{"compound": "Na2CN2 (sodium cyanamide)", "space_group": "C2/m, no. 12", "system": "(010) face, slab thickness = 4.9 Å", "method": "PBEsol", "ionization energy [eV]": 4.37}
{"compound": "Al2WO6 (11-20)", "space_group": "P-31m, no. 162", "system": "slab thickness = 9.5 Å", "method": "r2SCAN", "ionization energy [eV]": 7.72}
{"compound": "Sr2CeIrO6", "space_group": "P21/c", "system": "(010) surface, 5.8 Å film", "method": "r2SCAN", "ionization energy [eV]": 4.25}
{"compound": "PbHfO3 (lead hafnate)", "space_group": "C2/m, no. 12", "system": "(110) face, slab thickness = 3.7 Å", "method": "PBEsol", "ionization energy [eV]": 5.48}